Computed values

When As1 Rh1 Se1 (No. 198) (at 10 GPa) is calculated with HSE12s, the theoretical band gap E_g is 1.71 eV.